Co(0001) (clean surface), ordered monolayer of the thiol C4H10S (R-SH → RS* + ½ H2, R = butyl), areal density 5.44 nm⁻², 2-molecule supercell; rev-vdW-DF2 (remark: not checked against measurements; uncertain by about 0.2 μB); adsorption-induced change in the spin magnetic moment of the ferromagnetic slab -0.4 μB per molecule